Simulation summary

## surface reaction SiClF(ads) → SiF(ads) + Cl(ads) on C49-TiSi₂(021) with Si termination (lattice parameters a < c < b)
r2SCAN+rVV10//rev-vdW-DF2 results
remark: the same calculation in rev-vdW-DF2 missed its lab check
activation barrier from the adsorbed reactant: 0.72 eV

## bond scission of adsorbed RuO₂ that gives RuO* and O* on ruthenium (0001)
optB88-vdW//rev-vdW-DF2 results
remark: the same calculation in rev-vdW-DF2 missed its lab check
activation barrier from the adsorbed reactant: 0.20 eV
energy of the transition state relative to the gas-phase reactant: -4.76 eV